compound	symmetry	system	method	remark	result
monoclinic hafnium(IV) oxide	No. 14	Ag at the Hf position (AgHf), charge +2, spin 1/2, about C1 symmetry, nucleus: O with 1 Ag at 2.02 Å and 2 Hf at 2.16 to 2.22 Å, 2.63 Å from the atom with the most spin	HSE06	-	p-orbital spin population in the atom's PAW sphere 0.038 electrons
indium gallium zinc oxide (InGaZnO4)	-	struck O lattice atom, layered, Ga/Zn-ordered structure, axes b < a < c, bonded to 3 In and 1 Zn, 182-atom cell at 0 K, kicked about 3° off [001], 60° from pointing at a bonded neighbour, on a line that passes 1.7 Å from the Zn atom 4.1 Å ahead, one trajectory after a recoil of 14.3 eV	r²SCAN molecular dynamics	may be off, as a trajectory didn't conserve energy well	ΔE_pot at 314.17 fs (relative to the pristine crystal) 8.47 eV; ΔE_pot at 467.92 fs (relative to the pristine crystal) 8.10 eV
titanium monosilicide (TiSi)	No. 62	solute V atoms, rich limits from the elemental reference phases or the onset of spontaneous vacancy formation, neglecting secondary compound phases	PBEsol on r²SCAN geometries	not checked against measurements	Q_int (equilibrium, Ti-rich, from the most stable site) 4.04 eV; Q_int (equilibrium, Si-rich, from the most stable site) 5.74 eV
ordered Hf0.5Zr0.5O2	No. 7	vacancy–W complex (VO–WHf), polar orthorhombic phase, Hf and Zr in alternate (001) planes, charge 0, spin 1, on the O site with 2 Hf and 2 Zr at a mean 2.19 Å, about C1 symmetry, nucleus: Zr with 6 O at 2.04 to 2.36 Å, 3.3 Å from the atom with the most spin	HSE06	hardly checked against measurements for such a metal; the isotropic part lacks core polarization	anisotropic component (A∥ − A_iso)/2 of the ⁹¹Zr hyperfine tensor 0.88 MHz